Formula & Symmetry & Case & Theory & Remark & Result \\
\hline
Fe$_{3}$Ni$_{3}$O$_{8}$ & Imm2, orthorhombic & -0.8% uniaxial strain parallel to [001] & DFT (PBEsol) & doubtful & a-axis lattice constant 5.622 Å; cell length b 5.767 Å; lattice parameter c 8.083 Å; density 5.977 g/cm³; mean distance to the closest neighbouring atom 1.888 Å; shortest O–X distance (X in the first shell) 1.855 Å \\
rhombohedral GaLaO$_{3}$ & - & +2.4% (0001) biaxial strain, out-of-plane dimension fixed & DFT (PBE) & - & min. optical phonon freq. at Γ (imag. as negative) 41.60 cm-1 \\